First-principles data

Crystal; Space group; System; Method; Remark; Result
tetragonal ordered TlIn0.5Ga0.5Te2; P4/nbm; temperature: 300; Boltzmann equation in r2SCAN+rVV10; -; "mean lattice thermal conductivity at 300 K by the Boltzmann equation in r2SCAN 0.41 W/(m K); lattice thermal conductivity in its worst direction at 300 K by the Boltzmann equation in r2SCAN 0.24 W/(m K); ratio of the best direction's lattice thermal conductivity to the worst's at 300 K by the Boltzmann equation in r2SCAN 3.11; mean width of the phonons, as a share of their frequency, at 300 K by the Boltzmann equation in r2SCAN 6.62 %; share of the lattice thermal conductivity that is tunnelling between modes at 300 K by the Boltzmann equation in r2SCAN 19.70 %"
monoclinic ordered WP2Te0.5Se1.5; Pm; -; HSE06 hybrid DFT; -; calculated band gap 0.98 eV
B6O7N5H11; P21; -; HSE06+D3; -; volume 8.5 Å³/atom
orthorhombic Be3SiAs2Te2; Cmm2; -; HSE06 hybrid DFT; -; calculated band gap 1.02 eV
orthorhombic WMn2ZnN4; Pmn2_1; -; r2SCAN meta-GGA; -; net magnetic moment 0.00 μB/atom
orthorhombic Ni4FeGd; Pmma; -; r2SCAN meta-GGA; -; "shear modulus 71 GPa; Young's modulus 183 GPa"
LaY3Rh3PtSbTe3; Amm2; temperature: 600, bands: hse06, carriers: holes, doping: 19; derived from AMSET without the carriers' screening of phonons (r2SCAN's bands fitted to HSE06's, with spin-orbit coupling), and from the phonons' Boltzmann equation (r2SCAN+rVV10); -; peak figure of merit with holes at 600 K for the lattice scaled from 300 K 1.17
monoclinic TaNd4N5; C2/m; -; r2SCAN meta-GGA; -; "width of the clear window above the lowest plasmon 0.00 eV; width of the hyperbolic range of photon energy 0.00 eV; chroma C* 14; lightness L* 47; redness a* -7; yellowness b* -13"
ilmenite-type TlSbO3; R-3; wavelength: 355, thickness: 2000, diameter: 80, bias: 5, gap: HSE06, bands: semilocal; HSE06, with r2SCAN's spin-orbit correction; -; calculated band gap in the photodiode 3.27 eV
tetragonal Zn7Ag11Pd2; P4/mmm; -; DFT (PBEsol); -; formation energy -0.15 eV/atom
LiNbTe2; P63/mmc; (0001) surface; r2SCAN meta-GGA; may be polar; surface energy 0.81 J/m2
CsPtBS3; Cmcm; -; HSEsol; -; calculated band gap 0.00 eV
cubic VCs4Se4; P-43n; temperature: 300; Boltzmann equation in PET-OMat, on a structure that the potential relaxed and DFT didn't; without scattering by spins; "lattice thermal conductivity along b at 300 K by the Boltzmann equation in a learned potential 0.32 W/(m K); lattice thermal conductivity along c at 300 K by the Boltzmann equation in a learned potential 0.32 W/(m K)"
WBSe3; R3m; temperature: 300; Boltzmann equation in r2SCAN+rVV10; -; "mean lattice thermal conductivity in r2SCAN with dispersion forces at 300 K 52.4 W/(m K); mean width of the phonons, as a share of their frequency, at 300 K by the Boltzmann equation in r2SCAN 0.19 %; share of the lattice thermal conductivity that is tunnelling between modes at 300 K by the Boltzmann equation in r2SCAN 0.21 %"
orthorhombic LaSiP3; Pna2_1; -; r2SCAN meta-GGA; -; "density 3.90 g/cm³; energy above competing phases -22 meV/atom; cohesive energy 4.62 eV/atom"
orthorhombic Ir2V2Ge7Si2; Imm2; (010) surface; r2SCAN meta-GGA; may be polar; surface energy 0.99 J/m2